{"formula": "interstitial O in loosely packed, low-density amorphous InGaZnO4 (4.75 g/cm³)", "case": "at a site where it rests at charge 0 as a peroxide ion, with O bonded to Ga at 1.90 Å, In at 2.28 Å, and O bonded to Zn at 2.15 Å, In at 2.25 Å, In at 2.26 Å", "xc": "r2SCAN", "remark": "a learned potential made the glass; not checked against measurements, and a related check on crystals missed; a single hole may be bound too weakly; one site in one model; includes a lasting rearrangement of the glass; a lower form of another sort isn't counted", "charge-state transition level (0/-1) under the CBM [eV]": 0.99, "charge-state transition level (-1/-2) under the CBM [eV]": 1.42, "acceptor ionization energy (0/-1) [eV]": 0.51, "charge-state transition level (-1/-2) referenced to the VBM [eV]": 0.08}